1. tetragonal Na3PS4 [P-421c], (100) surface: r2SCAN+rVV10 E_surf 0.42 J/m^2
2. Zr8Bi [Cmcm, no. 63], (221) face: r2SCAN meta-GGA (remark: perhaps lowered by a distortion) E_surf 1.38 J/m^2
3. Mn3Ga2Al2 [I4/mmm, no. 139], (001) face: r2SCAN meta-GGA E_surf 0.83 J/m^2
4. Fe3Ni4Al [I4/mmm], (116) surface: r2SCAN meta-GGA E_surf 2.31 J/m^2